First-principles data

HSE06+D3(BJ) predicts that TiSnSe4 (C2/m) (+2.4% biaxial strain in the (100) plane, other dimensions held) has a density of electronic states g(E) within roughly 0.2 eV on either side of the Fermi level of 0.124 states/eV per atom, a total energy per atom referenced to zero strain of 12.10 meV per atom and a direction-averaged in-plane stress σ_ip (positive for tension) of 3.364 GPa.
r2SCAN predicts that ZrWGe2Si2 (P4mm) has a density of electronic states g(E) within roughly 0.2 eV on either side of the Fermi level of 0.266 states/eV per atom, a ħω_p (directional average) of 4.840 eV, an ab-plane unscreened plasma frequency of 5.359 eV, an intraband plasma frequency ω_p (E ∥ c) of 3.586 eV, a ⟨ρλ⟩ (orientational average) of 16.06 10⁻¹⁶ Ω m² and a basal-plane ρλ of 13.13 10⁻¹⁶ Ω m².